Compound & Theory & Remark & Thermochemical threshold energy at 0 K [eV] \\
\hline
electron-impact dissociative attachment of WSCl2 gas forming WSCl and Cl⁻ & B2GP-PLYP-D3(BJ)//ωB97X-D3(BJ) & not checked against measurements; a ground state's spin is unsure & 1.13 \\
polar dissociation of an isolated HfF2(OH)2 molecule to HfF2(OH)⁺ and OH⁻ by electron impact & CCSD(T)//ωB97X-D3(BJ) & not checked against measurements & 11.44 \\
electron-impact dissociative attachment of PbH4 gas forming PbH3 and H⁻ & PBE0-D3(BJ)//ωB97X-D3(BJ) & not checked against measurements & 2.16 \\
gas-phase dissociative ionization e⁻ + Ir(allyl)(CO) → Ir(allyl)⁺ + CO + 2 e⁻ & ωB97M-V//ωB97X-D3(BJ) & not checked against measurements & 9.30 \\
electron-impact dissociative attachment of SiHFClI gas forming SiHFCl and I⁻ & CCSD(T)//ωB97X-D3(BJ) & not checked against measurements & 0.28 \\
gas-phase electron-impact dissociative ionization RuCl3(NH2) + e⁻ → Cl⁺ + RuCl2(NH2) + 2e⁻ & r²SCAN-D4//ωB97X-D3(BJ) & not checked against measurements & 15.92 \\
gas-phase dissociative electron attachment e⁻ + TeHMe → TeMe⁻ + H & PBE0-D3(BJ)//ωB97X-D3(BJ) & not checked against measurements & 1.02 \\
gas-phase DEA channel AsO2(OH) + e⁻ → AsO2⁻ + OH & PBE0-D3(BJ)//ωB97X-D3(BJ) & not checked against measurements & -0.32 \\
electron-impact dissociative attachment of RuO2H2 gas forming RuO2H and H⁻ & ωB97M-V//ωB97X-D3(BJ) & not checked against measurements & 2.19 \\
gas-phase dissociative ionization e⁻ + FeCpEt(CO) → FeCp(CO) + C2H5⁺ + 2 e⁻ & B2GP-PLYP-D3(BJ)//ωB97X-D3(BJ) & not checked against measurements; a ground state's spin is unsure; spin-contaminated & 10.67 \\
gas-phase dissociative electron attachment e⁻ + SiF2(OEt) → SiF2 + OEt⁻ & PBE0-D3(BJ)//ωB97X-D3(BJ) & not checked against measurements & 1.36 \\
gas-phase dissociative ionization e⁻ + TaCl4(NHMe) → TaCl3(NHMe)⁺ + Cl + 2 e⁻ & PBE0-D3(BJ)//ωB97X-D3(BJ) & not checked against measurements & 10.36 \\